{"compound": "VMn₂GaO₆", "space_group": "#146", "method": "r²SCAN", "volume [Å3/atom]": 10.1}
{"compound": "FeRu₃", "space_group": "#139", "method": "LDA", "volume [Å3/atom]": 12.4}
{"compound": "InSnCrCl6", "space_group": "P3", "system": "+4.5% shear strain between [1-100] and [11-20]", "method": "PBEsol+DMFT", "calculated VBM–CBM gap [eV]": 1.69}
{"compound": "V2AuAl", "space_group": "I4/mmm", "system": "on the lattice of Ta2AuAl", "method": "PET-MAD-S 1.6 (machine-learned potential)", "Hill-averaged shear modulus GH [GPa]": 54.11, "aggregate Young's modulus Y (VRH) [GPa]": 137.2, "elastic stiffness coefficient c11 [GPa]": 143.7, "elastic stiffness coefficient c12 [GPa]": 94.25, "elastic stiffness coefficient c13 [GPa]": 57.41, "elastic stiffness coefficient c33 [GPa]": 180.5}
{"compound": "NiPd3", "space_group": "Cmmm", "method": "HSE06", "lowest Γ-point phonon frequency excluding acoustic modes (imaginary reported as negative) [1/cm]": 64.81}
{"compound": "Zn₃STe₂", "space_group": "#156", "system": "+1% uniaxial deformation along [1-100], cell otherwise fixed", "method": "HSEsol", "calculated VBM–CBM gap [eV]": 1.07}
{"compound": "CoNi₇", "space_group": "#225", "system": "ε_biax = -1% in the (001) plane", "method": "MACE-MPA-0 (machine-learned potential)", "volume [Å3/atom]": 10.8}
{"compound": "BaCo₃Cu₂", "space_group": "#191", "method": "TM", "volume [Å3/atom]": 15.2}